Formula; System; Method; Remark; Highest stable charge state [e]; Lowest thermodynamically stable charge state [e]
zinc-blende Ge0.5Si0.5; interstitial As; r2SCAN with HSE06 band edges; a lower state may be missing; 1; -1